Simulation summary

When KCl is calculated with r2SCAN+D4, the direction-averaged optical dielectric constant is 2.260, the mean long-wavelength refractive index is 1.503 and the birefringence n_∥ − n_⊥ relative to the optic axis is 0.000. In experiments on it, the electronic permittivity is 2.13 (NaCl type) and the refractive index is 1.49 (at 1064 nm).